Calculated properties

SiGe (R-3m), +2% biaxial strain in the (0001) plane, other dimensions held
functional: Tersoff (force field)
min. optical phonon freq. at Γ (imag. as negative): 139.1 cm^-1

I4 S1 Se1 (Cmmm), under 2 GPa
functional: rev-vdW-DF2
cell volume per atom: 34.7 A^3/atom

lithium lanthanum titanium oxide (Li2La2Ti3O10) (I4/mmm)
functional: DFT-PBEsol
cell volume per atom: 11.4 A^3/atom

NbN (I41md)
functional: DFT-PBE
remark: without LO-TO splitting
highest phonon wavenumber at q = 0 (without LO–TO splitting): 570 cm^-1